Computed values

Q: What does rev-vdW-DF2 give for solid Mo(C5H15N2Si)(NtBu)2Br (C5H15N2Si has SMILES CN(C)[N-][Si](C)(C)C) (molecular crystal, P21/c, Z = 4 per primitive cell, hypothetical packing taken from the W analogue, ordered model of a disordered structure)?
A: The mean r(Mo–Br) is 2.532 angstrom, the mean r(Mo–N) is 1.937 angstrom, the minimum intermolecular C–H distance is 2.74 angstrom, the shortest intermolecular H···H distance is 2.24 angstrom, the minimum intermolecular Br–H distance is 2.95 angstrom and the minimum intermolecular Mo–C distance is 4.38 angstrom.